{"formula": "WMo3S8", "sg": "Pmm2", "xc": "DFT (LDA)", "remark": "doubtful: it includes the strain energy of another functional's geometry", "ΔE_f [eV per atom]": -1.08}
{"formula": "AgLiH2O2", "sg": "Pm", "xc": "revPBE", "remark": "doubtful: it includes the strain energy of another functional's geometry", "ΔE_f [eV per atom]": -0.83}
{"formula": "CoHfB2", "sg": "I-4m2", "xc": "DFT-PBE", "remark": "doubtful: it includes the strain energy of another functional's geometry", "ΔE_f [eV per atom]": -0.45}
{"formula": "CrTlNaO3", "sg": "Pna2_1", "xc": "PBE+U", "ΔE_f [eV per atom]": -1.71}
{"formula": "LuYLa2O6", "sg": "P3m1", "case": "P3m1 site ordering, fraction of unlike pairs = 30%", "xc": "BLYP", "remark": "doubtful: it includes the strain energy of another functional's geometry", "ΔE_f [eV per atom]": -3.61}
{"formula": "Ti3Sr2BaO9", "sg": "P-3m1", "xc": "DFT-PBE", "ΔE_f [eV per atom]": -3.12}
{"formula": "InTe", "sg": "C2/m", "xc": "r2SCAN+D3(BJ)", "remark": "doubtful: it includes the strain energy of another functional's geometry", "ΔE_f [eV per atom]": -0.40, "experiment": "InTe (I4/mcm): formation enthalpy -17.2 kcal/mol (298 K)"}
{"formula": "InSb3S6", "sg": "R3m", "xc": "PBE+D3(BJ)", "ΔE_f [eV per atom]": -0.43}
{"formula": "Gd8BiSb5", "sg": "I-4", "xc": "PBE+U", "ΔE_f [eV per atom]": -0.99}
{"formula": "In5PAs4", "sg": "R3m", "xc": "PET-MAD-S 1.6 (machine-learned potential)", "ΔE_f [eV per atom]": -0.38}
{"formula": "Pd4B3", "sg": "C2/c", "xc": "SevenNet-0 (machine-learned potential)", "ΔE_f [eV per atom]": -0.10}
{"formula": "cubic barium titanate", "xc": "DFT (LDA)", "ΔE_f [eV per atom]": -3.51, "experiment": "BaTiO3 (P4mm): formation enthalpy -1659.8 kJ/mol (298 K)"}
{"formula": "PdLuGe", "sg": "P6_3mc", "xc": "DFT-PBE", "ΔE_f [eV per atom]": -0.87}
{"formula": "In3Au2Ni", "sg": "P3m1", "xc": "DFT-PBE", "remark": "doubtful: it includes the strain energy of another functional's geometry", "ΔE_f [eV per atom]": 0.04}
{"formula": "LuBiAl2O6", "sg": "P4/mmm", "xc": "DFT (LDA)", "ΔE_f [eV per atom]": -2.93}
{"formula": "ScGaN2", "sg": "P3m1", "xc": "r2SCAN+rVV10", "remark": "doubtful: it includes the strain energy of another functional's geometry", "ΔE_f [eV per atom]": -1.26}